DFT results

optB88-vdW run on Cd₄HgS₄Se in Imm2 finished: electron effective mass = 0.06 m0
HSE run on HgS in P42/mnm, (101) surface, 14.4 Å film finished: theoretical electronic band gap = 2.97 eV [experimental value: bulk HgS (P3121): band gap = 2.0 eV (red form)]
HSE run on Hf10Ga6C in P-31m, (11-20) surface, 7.9 Å film finished: density of electronic states g(E) within roughly 0.2 eV on either side of the Fermi level = 0.567 states/eV per atom
PET-OMat-S (machine-learned potential) run on PdTl₂F₆ in P3̄m1, lead on the thallium site (PbTl), 1 in every 6 substituted finished: energy of substitution = -1.13 eV
r²SCAN run on TiNbWN₃ in P3m1, neutral nitrogen vacancy defect (VN) (next to 3 Nb and 3 Ti), simulation box of 24 atoms finished: average displacement of first-nearest-neighbor atoms away from the defect site = 0.033 Å, maximum host-atom displacement Δr_max = 0.044 Å
r²SCAN run on Ti₃Nb₂Ru₆Al in Pmm2, vanadium on the titanium site (next to 8 Ru), 1 in every 6 substituted (remark: doubtful: the average over energy may be far from the value at the Fermi level itself, and can even change the other way) finished: density of electronic states g(E) within roughly 0.4 eV on either side of the Fermi level = 0.623 states/eV per atom
vdW-DF3-opt2 run on HfZrAu2 in P4mm, neutral Au vacancy (next to 8 Au, 2 Hf and 4 Zr), 32-atom cell, from the pure elements (remark: doubtful: it includes the strain energy of another functional's geometry) finished: ΔEf = 2.15 eV
DFT-LDA run on HgI₂ in I4₁/amd, 2D sheet, 1-layer finished: electron affinity (EA) = 4.52 eV
r²SCAN run on Sc2IrAl in Fm-3m, neutral Ir vacancy, 32-atom cell finished: average displacement of first-nearest-neighbor atoms away from the defect site = -0.046 Å, maximum host-atom displacement Δr_max = 0.046 Å
PET-MAD-S 1.6 (machine-learned potential) run on Ba₄Ru₄As₃PF₄ in I4mm finished: enthalpy of formation = -2.15 eV/atom
r2SCAN+SOC run on (112̄0)-oriented Sr₂AuAl surface in R3m, 4.5-Å-thick slab (remark: doubtful) finished: density of electronic states g(E) within roughly 0.2 eV on either side of the Fermi level = 0.881 states/eV per atom
HSE run on (100)-oriented Ga₂Al₅N₇ surface in C2/m, 9.1-Å-thick slab (remark: doubtful: the cells may differ in a second way, such as a distortion that only some of them made, so their differences needn't come from the stated change) finished: mean nearest-neighbour distance = 1.919 Å, slab thickness between the outermost nuclei = 9.934 Å, shortest nearest-neighbor distance = 1.845 Å